Calculations on BaCaSbH (P63mc, #186) with PBEsol+D3 yield a ΔEf of -0.82 eV/atom. Calculations on HfWV2C4 (C2/m, #12) with PBEsol yield a calculated band gap of 0.00 eV. Calculations on Ta3W13 (Amm2) (at 2.5 GPa) with r²SCAN yield a calculated band gap of 0.00 eV. Calculations on GeH3BCl5NSi (P21/m, #11) with HSE06+D3(BJ) yield a calculated Eg (direct) of 6.456 eV and a hole effective mass mh* harmonically averaged over directions of 2.472 m0.